Formula	Symmetry	System	Functional	Remark	Result
YbCsI3	Pnma	(001) surface plane, 8.3 Å film	r²SCAN	-	E_surf 0.18 J/m2
AlGa3SeTe5	Cm	(010) surface plane, 4.1 Å film	r2SCAN+rVV10	-	calculated bandgap 1.85 eV
Cr5V3	Im-3m	neutral vanadium on the Cr site (next to 8 Cr), 32-atom cell, Cr-rich	OFR2	doubtful: it includes the strain energy of another functional's geometry	ΔEf -0.03 eV
Cd3Se2Te	Fdd2	(010) surface, 6.6 Å film	mTASK	-	EA 2.84 eV
FePd3	R-3m	(11-20) surface, 5.4 Å film	GGA-PBEsol	-	WF 4.86 eV
In4PdIrBa2	Amm2	-	PET-OMat-S (machine-learned potential)	-	cell volume per atom 27.5 A^3/atom
Hg3CdSe2S2	Cmm2	-	PET-MAD-S 1.6 (machine-learned potential)	-	bulk modulus B 51 GPa
La5Ru2Zn	Fmmm	neutral Ru vacancy, 32-atom cell	r²SCAN	-	electronic DOS in a window of about ±0.4 eV centered on the Fermi energy 0.994 states/eV per atom
Cu3Ba3Si2	R-3m	neutral H in an interstitial position, 32-atom cell	GGA-PBEsol	-	electronic DOS in a window of about ±0.4 eV centered on the Fermi energy 0.383 states/eV per atom
Sn2K3RbI12	P1	-	HSE06@PBE	-	calculated bandgap 1.56 eV
AlIn3As2Sb2	Pmm2	Sn-for-As substitution (next to 4 In), 1 in 8	r²SCAN	-	calculated highest occupied to lowest unoccupied eigenvalue gap 0.000 eV
Cu5Pt6Sb	Immm	(001) surface plane, 11.9 Å film	r²SCAN	-	E_surf 2.07 J/m2
TlCs2Sb	Imm2	Si-for-Sb substitution, 1 in 9	r2SCAN+rVV10+SOC	doubtful: it includes the strain energy of another functional's geometry	substitution energy 2.00 eV
Al2ZnAu4La	R-3m	Sn-for-Zn substitution, 1 in 4	r²SCAN	doubtful	substitution energy 1.18 eV
Mg6Hg3Se4S2Te3	Cm	-	GGA-PBEsol	-	ΔEf -0.82 eV/atom
Ga7InP5As3	Pm	N-for-P substitution (site 1 of 5), 1 in 10	DD-r2SCANH	-	calculated largest energy gap near the Fermi level 0.432 eV; calculated highest occupied to lowest unoccupied eigenvalue gap 0.432 eV